{"compound": "Ca2PoTe", "space_group": "P4/mmm", "method": "HSE06", "computed bandgap energy [eV]": 2.22}
{"compound": "TiTaMo2", "space_group": "Cmcm", "system": "(001) surface, 4.5 Å film", "method": "HSE12", "computed bandgap energy [eV]": 0.00}
{"compound": "GeS2Se2Sn", "space_group": "P21/m", "system": "two-dimensional crystal, 2 layers", "method": "HISS", "computed bandgap energy [eV]": 1.36}
{"compound": "Al3CuRu2(100)", "space_group": "P4/nmm", "system": "6.3 Å film", "method": "HSE06", "computed bandgap energy [eV]": 0.00}
{"compound": "CCrN2Ti2(001)", "space_group": "Immm", "system": "13.3 Å film", "method": "HSE06", "computed bandgap energy [eV]": 0.00}
{"compound": "IrRhZnSi", "space_group": "F-43m", "system": "(110) surface, 10.4 Å film", "method": "HSE06", "computed bandgap energy [eV]": 0.00}
{"compound": "In3GaN2As2", "space_group": "Cm", "system": "(010) surface, 9.6 Å film", "method": "HSE06", "computed bandgap energy [eV]": 1.07}
{"compound": "FePd3Ti4", "space_group": "P4/mmm", "method": "HSE12s", "computed bandgap energy [eV]": 0.00}
{"compound": "CoPtGe4", "space_group": "R-3m", "system": "(11-20) surface, 4.1 Å film", "method": "HSE06", "computed bandgap energy [eV]": 0.00}
{"compound": "Al6Ni3Pt", "space_group": "P3m1", "method": "HSE06", "computed bandgap energy [eV]": 0.00}
{"compound": "P2Ru2Sc", "space_group": "I4/mmm", "method": "HISS", "computed bandgap energy [eV]": 0.00}
{"compound": "Al2C2MnMo3(11-20)", "space_group": "P3m1", "system": "5.9 Å film", "method": "HSE06", "computed bandgap energy [eV]": 0.00}
{"compound": "α-As2Te3", "space_group": "C2/m", "method": "HSE06+D3", "computed bandgap energy [eV]": 0.74, "measured": "band gap 1.0 eV (monoclinic, 0 K)"}
{"compound": "ordered Mg0.5Zn0.5Se(100)", "space_group": "Pmn21", "system": "6.1 Å film", "method": "HLE17", "computed bandgap energy [eV]": 3.14}
{"compound": "BaGe6Ir4", "space_group": "I-42m", "method": "r²SCAN-L", "computed bandgap energy [eV]": 0.00}
{"compound": "Ag3Co4Ir(11-20)", "space_group": "P3m1", "system": "4.0 Å film", "method": "r2SCAN", "computed bandgap energy [eV]": 0.00}